Calculated properties

When tetragonal BiOBr (P4/nmm) (+2.4% biaxial strain in the (001) plane, other dimensions held) is calculated with HSE06@PBE, the calculated Eg (direct) is 3.022 eV. Experiment gives unstrained BiOBr (P4/nmm) a smallest direct gap of 3.0 eV (293 K, optical absorption).